Crystal; System; Theory; Remark; Result
SnSSe-on-PtSe2 bilayer, AbC BcA stacked, with the SnSSe layer ordered Se-Sn-S upward; stacking sequence read from the bottom up, capital letters denote anions, lattice-matched by strain; rev-vdW-DF2; not checked against measurements; "electrostatic potential step Δφ across the slab (vacuum above minus below) -303.5 mV; interlayer shear mode (SM) frequency for rigid layers 17.9 1/cm; rigid-layer breathing mode frequency 30.0 1/cm"
bilayer of α-In2Se3-type In2Te3 (fourfold side down) in AbBcA BcCaB stacking; site order: bottom to top, uppercase = anion; r²SCAN+rVV10; "not checked against measurements; rough, as the gap is nearly or fully closed; a layer's own planes slip at some shifts, so it may keep its form only by symmetry"; "electrostatic potential step Δφ across the slab (vacuum above minus below) -1864.8 mV; Δne transferred from the lower to the upper layer -3.13 ×10¹² cm⁻²"
PtSSe (S-Pt-Se from the top) on ZrS2 in the AbC AbC stacking; stacking sequence read from the bottom up, capital letters denote anions, lattice-matched by strain; rev-vdW-DF2; not checked against measurements; "electrostatic potential step Δφ across the slab (vacuum above minus below) -640.3 mV; interlayer shear mode (SM) frequency for rigid layers 21.2 1/cm; rigid-layer breathing mode frequency 34.6 1/cm"
bilayer of α-In2Se3-type Al2Se3 (fourfold side down) in AbBcA AcCbA stacking; site order: bottom to top, uppercase = anion; optB86b-vdW; "not checked against measurements; rough, as the gap is nearly or fully closed"; electrostatic potential step Δφ across the slab (vacuum above minus below) -3317.6 mV
bilayer of GaSe-type Ga2SSe (S-Ga-Ga-Se from the bottom) on H-MoTe2 midway between AbA BccB and AbA CaaC stacking; stacking sequence read from the bottom up, capital letters denote anions, lattice-matched by strain; optB86b-vdW; not checked against measurements; electrostatic potential step Δφ across the slab (vacuum above minus below) 257.4 mV
a bilayer of boron phosphide on WSSe (Se-W-S from the bottom) in AbA Ab stacking; sites lettered from the bottom, anions in capitals, strained to a common lattice; optB86b-vdW; not checked against measurements; electrostatic potential step Δφ across the slab (vacuum above minus below) -654.7 mV
bilayer of GaSe-type In2SeTe (Se-In-In-Te from the bottom) in AbbA BccB stacking; site order: bottom to top, uppercase = anion; HSE06-D3(BJ) on r²SCAN+rVV10 geometries; not checked against measurements; electrostatic potential step Δφ across the slab (vacuum above minus below) 495.1 mV
a bilayer of GaSe-type GaInS2 (S-Ga-In-S from the bottom) on SnSe2 in AbC CaaC stacking; sites lettered from the bottom, anions in capitals, strained to a common lattice; HSE06-D3(BJ) on r²SCAN+rVV10 geometries; not checked against measurements; electrostatic potential step Δφ across the slab (vacuum above minus below) -321.8 mV
a bilayer of WSSe (Se-W-S from the bottom) on WSSe (S-W-Se from the bottom) in AbA BcB stacking; under a vertical pressure of 8 GPa, sites lettered from the bottom, anions in capitals; rev-vdW-DF2; not checked against measurements; "electrostatic potential step Δφ across the slab (vacuum above minus below) -109.4 mV; interlayer shear mode (SM) frequency for rigid layers 30.7 1/cm; rigid-layer breathing mode frequency 53.8 1/cm; energy separation of the two uppermost valence bands at the K point 155 meV; average electrostatic potential at the top-layer atoms relative to the bottom-layer atoms -104.5 mV"